* Sc2PS [No. 123]: RPA@r²SCAN mixing enthalpy with respect to Fm-3m ScS and Fm-3m ScP -59.60 meV per atom